Simulation summary

SCAN+rVV10 predicts that RuSrO3 (P21/m) has a ΔE_f of -2.06 eV per atom.
SCAN predicts that GaNaPH (P63mc) (remark: doubtful: it includes the strain energy of another functional's geometry) has a ΔE_f of -0.43 eV per atom.
DFT-HSE06 predicts that PtZrGe2 (P4/nmm) (remark: doubtful: it includes the strain energy of another functional's geometry) has a ΔE_f of -0.73 eV per atom.
DFT (LDA) gives Al3NiCuIrY3 (P-62m) (remark: doubtful: it includes the strain energy of another functional's geometry) a ΔE_f of -0.65 eV per atom.
DFT (LDA) gives PtCo4Nb (F-43m) a ΔE_f of -0.26 eV per atom.
TM predicts that Cu2ThSb2 (P-3m1) has a ΔE_f of -0.39 eV per atom.
PBEsol+D3(BJ) gives InHgPTe (R3m) (remark: doubtful: it includes the strain energy of another functional's geometry) a ΔE_f of -0.06 eV per atom.
MACE-MPA-0 (machine-learned potential) gives CaZrSi2O7 (C2) a ΔE_f of -3.23 eV per atom.
r2SCAN+rVV10 predicts that TiHfS2Se2 (P2/m) (remark: doubtful: it includes the strain energy of another functional's geometry) has a ΔE_f of -1.57 eV per atom.
rVV10 predicts that Ti2SSeTe2 (R3m) has a ΔE_f of -0.86 eV per atom.
SCAN+rVV10 gives NiIrFeNb (Pmmm) (remark: doubtful: it includes the strain energy of another functional's geometry) a ΔE_f of -0.41 eV per atom.
vdW-DF-C09 gives InGa3PAs3 (Pmm2) a ΔE_f of -0.28 eV per atom.
MS-PBEl predicts that In2Ge5 (R-3m) (remark: doubtful: it includes the strain energy of another functional's geometry) has a ΔE_f of 0.22 eV per atom.
DFT-r2SCAN gives MnRu2Zn (Fm-3m) (remark: not the ground state; doubtful) a ΔE_f of -0.06 eV per atom.
DFT-PBEsol predicts that Ba2MgAs2 (Ibam) has a ΔE_f of -1.03 eV per atom.
DFT-r2SCAN predicts that InGa2AgSc4 (R-3m) has a ΔE_f of -0.53 eV per atom.
r2SCAN+rVV10+SOC gives Ga2IrLa (Cmcm) (remark: doubtful: it includes the strain energy of another functional's geometry) a ΔE_f of -0.79 eV per atom.
Experiment gives MgSiO3 (α1) a formation enthalpy of -1548.9 kJ/mol, or -3.2107 eV/atom (298 K). DFT-HSE06 gives high-pressure clinoenstatite (MgSiO3) (C2/c) (remark: doubtful: it includes the strain energy of another functional's geometry) a ΔE_f of -2.96 eV per atom.
PBEsol+D3 predicts that Cd6SSeTe4 (P3m1) (remark: doubtful: it includes the strain energy of another functional's geometry) has a ΔE_f of -0.38 eV per atom.
DFT (LDA) predicts that Cu4Sr2Ba (Immm) (remark: doubtful: it includes the strain energy of another functional's geometry) has a ΔE_f of 0.08 eV per atom.
DFT-r2SCAN gives Al4FeSc2Si2 (I4/mmm) a ΔE_f of -0.48 eV per atom.
rVV10 predicts that C8H8O2Te2 (P-1) has a ΔE_f of -0.14 eV per atom.
DFT-PBEsol gives Ru2LaSrGe2 (P4mm) a ΔE_f of -0.58 eV per atom.
AM05 predicts that Ge3Si3N8 (R3) (remark: doubtful: it includes the strain energy of another functional's geometry) has a ΔE_f of -0.60 eV per atom.